First-principles data

Task: estimate the RPBE on rescaled r²SCAN geometries result for a free-standing 0.56 nm diameter [100] nanowire of NiAl (Pm-3m) (6 atoms per repeat, as Al3Ni3) (remark: functionals differ widely on its moments; its moments gain little, and may vanish with more k-points).
Answer: N(EF) 0.918 states/(eV atom)

Task: estimate the DFT-r2SCAN result for a suspended (111)-oriented film, 2.99 nm in thickness, of Al (Fm-3m) (13 monolayers).
Answer: N(EF) 0.335 states/(eV atom)

Task: estimate the DFT-r2SCAN result for a free-standing [110] nanowire (d = 0.49 nm) of TiN (Fm-3m) (Ti3N3 per period, 6 atoms in total) (remark: magnetic here, unlike the bulk, perhaps spuriously).
Answer: N(EF) 0.528 states/(eV atom)

Task: estimate the r²SCAN on rescaled PBEsol geometries result for a suspended (100)-oriented film, 1.27 nm in thickness, of CoAl (Pm-3m) (9 atomic layers, symmetric Al termination).
Answer: N(EF) 0.346 states/(eV atom)

Task: estimate the PBEsol on rescaled r²SCAN geometries result for a suspended (110)-oriented film, 0.63 nm in thickness, of RhAl (Pm-3m) (slab of 3 atomic layers, ordered Cl adlayer (8 atoms/nm²) on the top surface).
Answer: DOS(EF) normalised by the number of atoms in the conductor 0.411 states/(eV atom)

Q: What does DFT-PBEsol give for randomly placed interstitial O atoms in MoSi2 (I4/mmm) (12.2 per 100 lattice sites) (remark: a cell changed shape, which a film might not allow; not fully relaxed)?
A: The N(EF) is 0.17 states/(eV atom).

Task: estimate the PBEsol on rescaled r²SCAN geometries result for a free-standing 0.78 nm thick (111) film of RuAl (Pm-3m) (9 atomic layers, both faces Al-terminated, with 6.5 N atoms/nm² adsorbed in an ordered layer on the top face).
Answer: DOS(EF) normalised by the number of atoms in the conductor 0.524 states/(eV atom)

Q: What does DFT-r2SCAN give for a suspended (110)-oriented film, 0.67 nm in thickness, of Rh (Fm-3m) (slab of 5 atomic layers, ordered H adlayer (9.8 atoms/nm²) on the top surface) (remark: magnetic here, unlike the bulk, perhaps spuriously; functionals differ widely on its moments)?
A: The DOS(EF) normalised by the number of atoms in the conductor is 1.31 states/(eV atom).

Q: What does DFT-r2SCAN give for a free-standing 0.86 nm diameter [111] nanowire of Mo (Im-3m) (10 atoms per repeat) (remark: magnetic here, unlike the bulk, perhaps spuriously; functionals differ widely on its moments; another spin state competes)?
A: The N(EF) is 0.980 states/(eV atom).

Q: What does DFT-PBEsol give for amorphous Ir65C35 (melt-quenched) (remark: some light atoms bonded to each other; a learned potential made the glass)?
A: The electronic density of states at the Fermi energy is 0.58 states/(eV atom).

Q: What does DFT-r2SCAN give for a free-standing [110] nanowire (d = 1.16 nm) of RhSi (P213) (Rh27Si27 per period, 54 atoms in total)?
A: The N(EF) is 0.477 states/(eV atom).

Task: estimate the LDA on PBEsol geometries result for disorder due to antisite defects in TiAl (P4/mmm) (chemical long-range order 0.90 on a scale from 0 for random to 1 for ordered).
Answer: N(EF) 0.87 states/(eV atom) and excess energy per atom over the defect-free crystal 0.026 eV/atom

Task: estimate the DFT-r2SCAN result for a suspended (111)-oriented film, 0.48 nm in thickness, of Nb (Im-3m) (5 monolayers).
Answer: N(EF) 0.934 states/(eV atom)

Task: estimate the r²SCAN on PBEsol geometries result for O atoms randomly occupying interstitial sites in Al3Ti (I4/mmm) (D0₂₂-type, defect-to-lattice-site ratio 3.1:100).
Answer: N(EF) 0.42 states/(eV atom)

Q: What does PBEsol on rescaled r²SCAN geometries give for a free-standing [111] nanowire (d = 1.18 nm) of PtAl (P213) (Al32Pt32 per period, 64 atoms in total)?
A: The N(EF) is 0.442 states/(eV atom).

Task: estimate the PBEsol on rescaled r²SCAN geometries result for a suspended (110)-oriented film, 1.17 nm in thickness, of Ta (Im-3m) (slab of 5 atomic layers, ordered O adlayer (6.5 atoms/nm²) on the top surface).
Answer: DOS(EF) normalised by the number of atoms in the conductor 1.26 states/(eV atom)

Q: What does RPBE on rescaled r²SCAN geometries give for a suspended (111)-oriented film, 1.42 nm in thickness, of Al3Sc (Pm-3m) (6 monolayers)?
A: The N(EF) is 0.402 states/(eV atom).

Q: What does PBEsol + non-self-consistent spin-orbit coupling on rescaled r²SCAN geometries give for a suspended (001)-oriented film, 1.77 nm in thickness, of NbAs (I41md) (12 atomic layers thick, inequivalent surfaces, Nb-terminated top covered by an ordered oxygen overlayer at 8.3 atoms nm⁻²)?
A: The DOS(EF) normalised by the number of atoms in the conductor is 0.240 states/(eV atom).

Task: estimate the PBEsol on rescaled r²SCAN geometries result for a free-standing 0.96 nm thick (100) film of Ir (Fm-3m) (5 atomic layers).
Answer: N(EF) 0.920 states/(eV atom)

Q: What does PBEsol on rescaled r²SCAN geometries give for a free-standing [10-10] nanowire (d = 0.97 nm) of WC (P-6m2) (W18C18 per period, 36 atoms in total) (remark: a slightly lower magnetic state may exist)?
A: The N(EF) is 0.508 states/(eV atom).

Task: estimate the r²SCAN on PBEsol geometries result for randomly placed Zr atoms on Al sites in Al3Zr (I4/mmm) (D023 structure, 2.9 per 100 lattice sites, or 4% of the Al sites).
Answer: N(EF) 0.31 states/(eV atom)

Task: estimate the RPBE on rescaled r²SCAN geometries result for a free-standing [110] nanowire (d = 0.55 nm) of Ag (Fm-3m) (4 atoms per unit cell).
Answer: N(EF) 0.275 states/(eV atom)

Q: What does PBEsol on rescaled r²SCAN geometries give for a free-standing 1.01 nm diameter [110] nanowire of CoSi2 (Fm-3m) (24 atoms per repeat, as Co8Si16) (remark: run without spin, though it may be magnetic)?
A: The N(EF) is 0.588 states/(eV atom).

Q: What does PBEsol on rescaled r²SCAN geometries give for a free-standing [110] nanowire (d = 1.02 nm) of Cu (Fm-3m) (18 atoms per unit cell)?
A: The N(EF) is 0.287 states/(eV atom).